- neutral aqueous hydrolysis of Si(CH2SiH3)(OH)2–NHSiH3 (a cluster mimicking SiCN) at the Si–N bond, direct reaction in pure water with 3 more waters included explicitly, no intermediate adduct: r²SCAN-D4/SMD//B3LYP-D4 (remark: this method missed its lab check; ωB97M-V's Si-N barriers are far below those from measured etch rates) Gibbs energy barrier at 25 °C (largest rise from the reactants or any minimum reached first) 85.9 kJ/mol, log10 of the Eyring rate per bond in s⁻¹ (25 °C, in pure water) -2.2
- aqueous cleavage of the Si-O bond of Si(OSi(OH)3)(OH)2-OSi(OH)3 (a cluster model of SiO2) by H3PO4, 3 added explicit waters, c(etchant) = 1 mol/L, along the associative path: ωB97M-V/C-PCM//B3LYP-D4 (remark: this method missed its lab check) Gibbs energy barrier at 25 °C (largest rise from the reactants or any minimum reached first) 69.2 kJ/mol, log10 of the Eyring rate per bond in s⁻¹ (25 °C, 1 mol/L of etchant) 0.7
- the aqueous cleavage of the Si-P bond of SiH2(OH)-PH2 (a cluster model of phosphorus-doped silicon) by OH⁻, 3 further explicit waters, etchant at 1 mol/L, associative path: r²SCAN-D4/SMD//B3LYP-D4 (remark: this method missed its lab check) Gibbs energy barrier at 25 °C (largest rise from the reactants or any minimum reached first) 55.2 kJ/mol, log10 of the Eyring rate per bond in s⁻¹ (25 °C, 1 mol/L of etchant) 3.1
- the aqueous cleavage of the Si-C bond of Si(OH)3-CH=CH2 (a cluster model of a low-k film, as made or after a plasma) by F⁻, 3 further explicit waters, etchant at 1 mol/L, associative path: ωB97M-V/C-PCM//B3LYP-D4 (remark: this method missed its lab check) Gibbs energy barrier at 25 °C (largest rise from the reactants or any minimum reached first) 133.7 kJ/mol, log10 of the Eyring rate per bond in s⁻¹ (25 °C, 1 mol/L of etchant) -10.6
- H3O⁺-assisted cleavage of the Si–N bond of Si(NHSiH3)2(NH2)-NH2 (a Si3N4 model cluster) by HF in water, associative route in 1 M pre-associated etchant with 3 extra explicit solvent waters: ωB97M-V/SMD//B3LYP-D4 (remark: this method missed its lab check; rough, as its top isn't a saddle; ωB97M-V's Si-N barriers are far below those from measured etch rates) Gibbs energy barrier at 25 °C (largest rise from the reactants or any minimum reached first) 37.7 kJ/mol, log10 of the Eyring rate per bond in s⁻¹ (25 °C, 1 mol/L of preassociated etchant) 6.2
- wet-etch step in which HF in water breaks the Y-O bond of the Y2O3 cluster model YCl2(H2O)-OY(OH)2(H2O), explicit solvation by 3 extra H2O, etchant conc. 1 M, alternate mechanism to the lowest found, via initial addition of the new ligand to the metal: ωB97M-V/C-PCM//B3LYP-D4 (remark: this method missed its lab check; the metal has fewer neighbors than in many solids, so may react far more easily than its film; the metal may hold too few waters; ωB97M-V's barriers on metals are below measured ones; forms with a further bridge, which can be much lower, were left out) Gibbs energy barrier at 25 °C (largest rise from the reactants or any minimum reached first) 69.7 kJ/mol
- aqueous-phase H3PO4 attack that cleaves the Hf–O bond of the Hf-silicate model cluster HfF3-OSi(OH)3, 3 additional explicit waters, etchant concentration 1 mol/L, via initial coordination of the entering group to the metal: PBE0-D3(BJ)/SMD//B3LYP-D4 (remark: this method missed its lab check; rough, as its top isn't a saddle; the metal has fewer neighbors than in many solids, so may react far more easily than its film; the metal may hold too few waters; ωB97M-V's barriers on metals are below measured ones; forms with a further bridge, which can be much lower, were left out) Gibbs energy barrier at 25 °C (largest rise from the reactants or any minimum reached first) 56.2 kJ/mol, log10 of the Eyring rate per bond in s⁻¹ (25 °C, 1 mol/L of etchant) 2.9
- Si-H scission by NH3 (aq., SiH(SiH3)2-H cluster for Si), extra explicit waters: 3, etchant: 1 M, mechanism: direct (no adduct), path: alternative to the lowest found: ωB97M-V/SMD//B3LYP-D4 (remark: this method missed its lab check) Gibbs energy barrier at 25 °C (largest rise from the reactants or any minimum reached first) 165.9 kJ/mol
- the aqueous cleavage of the Si-O bond of Si(OSiH3)2(CH3)-OSiH3 (a cluster model of a low-k organosilicate) by water (helped by F⁻), 3 further explicit waters, etchant at 1 mol/L, an alternative to the lowest path found, direct path with no adduct: ωB97M-V/C-PCM//B3LYP-D4 (remark: this method missed its lab check) Gibbs energy barrier at 25 °C (largest rise from the reactants or any minimum reached first) 117.2 kJ/mol
- aqueous cleavage of the Si-O bond of SiF3-OSO2OH (a cluster model of SiO2 in sulfuric acid) by HF with H3O⁺, associative route in 1 M pre-associated etchant with 3 extra explicit solvent waters: ωB97M-V/SMD//B3LYP-D4 (remark: this method missed its lab check) Gibbs energy barrier at 25 °C (largest rise from the reactants or any minimum reached first) 16.4 kJ/mol, log10 of the Eyring rate per bond in s⁻¹ (25 °C, 1 mol/L of preassociated etchant) 9.9
- aqueous cleavage of the Ga-N bond of [Ga(OH)3-NH2]⁻ (a cluster model of GaN in an alkali) by acid hydrolysis with H3O⁺, with 3 extra water molecules treated explicitly, 1 mol L⁻¹ etchant, via hydrolysis: LC-ωPBE-D3(BJ)/SMD//B3LYP-D4 (remark: this method missed its lab check; the metal has fewer neighbors than in many solids, so may react far more easily than its film; the metal may hold too few waters; ωB97M-V's barriers on metals are below measured ones) Gibbs energy barrier at 25 °C (largest rise from the reactants or any minimum reached first) 43.2 kJ/mol, log10 of the Eyring rate per bond in s⁻¹ (25 °C, 1 mol/L of etchant) 5.2
- the aqueous cleavage of the Si-O bond of SiF2-O in the ring SiF2O(SiH2O)2 (a cluster model of strained SiO2) by water (helped by H3PO4), 3 further explicit waters, etchant at 1 mol/L, associative path: PBE0-D3(BJ)/SMD//B3LYP-D4 (remark: this method missed its lab check) Gibbs energy barrier at 25 °C (largest rise from the reactants or any minimum reached first) 52.9 kJ/mol, log10 of the Eyring rate per bond in s⁻¹ (25 °C, 1 mol/L of etchant) 3.5
- H3O⁺-assisted Si–O bond scission by HF in the zirconium silicate cluster Si(OH)3-OZr(OH)3 in water, associative route in 1 M pre-associated etchant with 3 extra explicit solvent waters: ωB97M-V/C-PCM//B3LYP-D4 (remark: this method missed its lab check; the metal has fewer neighbors than in many solids, so may react far more easily than its film; the metal may hold too few waters; forms with a further bridge, which can be much lower, were left out) Gibbs energy barrier at 25 °C (largest rise from the reactants or any minimum reached first) 42.4 kJ/mol, log10 of the Eyring rate per bond in s⁻¹ (25 °C, 1 mol/L of preassociated etchant) 5.4
- aqueous acid attack by H3O⁺ on cluster-modeled SiO2 (Si(OH)3-OSiH3) with hydrolytic Si-O bond rupture, 3 added explicit waters, c(etchant) = 1 mol/L, along the associative path: PBE0-D3(BJ)/SMD//B3LYP-D4 (remark: this method missed its lab check; probably too high, as the hydronium must stay beside the bond) Gibbs energy barrier at 25 °C (largest rise from the reactants or any minimum reached first) 86.2 kJ/mol, log10 of the Eyring rate per bond in s⁻¹ (25 °C, 1 mol/L of etchant) -2.3
- aqueous Si–O hydrolysis (cluster: Si(OSiH3)(OH)2-OSiH3, model for: SiO2, reagent: H2O, assisting species: H2SO4), associative route in 1 M pre-associated etchant with 3 extra explicit solvent waters: PBE0-D3(BJ)/SMD//B3LYP-D4 (remark: this method missed its lab check) Gibbs energy barrier at 25 °C (largest rise from the reactants or any minimum reached first) 73.8 kJ/mol, log10 of the Eyring rate per bond in s⁻¹ (25 °C, 1 mol/L of preassociated etchant) -0.1
- water-induced Si–O bond scission of Si(OH)F2-OH in aqueous medium, microsolvated by 3 additional waters, in pure water, associative channel: ωB97M-V/C-PCM//B3LYP-D4 (remark: this method missed its lab check; a lower path may exist) Gibbs energy barrier at 25 °C (largest rise from the reactants or any minimum reached first) 75.3 kJ/mol, log10 of the Eyring rate per bond in s⁻¹ (25 °C, in pure water) -0.4